Calculated properties

[PBEsol] tetragonal In2GaAlSe4 [I-4]: formation energy per atom = -0.5 eV per atom
[r2SCAN] trigonal VMo2Si2C5 [P3m1]: formation energy per atom = 0.1 eV per atom
[SevenNet-0 (machine-learned potential)] rhombohedral Ca2Rh3Zn [R-3m]: formation energy per atom = -0.5 eV per atom
[RPA@r2SCAN] rhombohedral CdAsP [R3m] (remark: doubtful: it includes the strain energy of another functional's geometry): formation energy per atom = 0.2 eV per atom
[PBEsol] tetragonal NdNb2Al4 [I4/mmm] (remark: doubtful): formation energy per atom = -0.4 eV per atom
[PBEsol] Ag3Sn2Sb [P4/mmm]: formation energy per atom = 0.1 eV per atom
[PBEsol] tetragonal ScRu2Co [P4/mmm]: formation energy per atom = 0.0 eV per atom
[HSE06] tetragonal Ni2PdAuSn2 [P4/nmm] (remark: doubtful: it includes the strain energy of another functional's geometry): formation energy per atom = -0.2 eV per atom